We ran DD-PBE0 on HSE06 geometries on Hf on Si's site next to S on O's site in α-quartz SiO2 (P3221) (charge +3, spin 1/2, about C1 symmetry, nucleus: S with 1 O at 1.58 Å and 1 Si at 2.34 Å, part of the defect and with the most spin) (remark: the isotropic part lacks core polarization) and found that its ³³S Fermi contact hyperfine coupling is 49.0 MHz and its dipolar part T of the ³³S hyperfine tensor (A∥ = A_iso + 2T) is 83.6 MHz.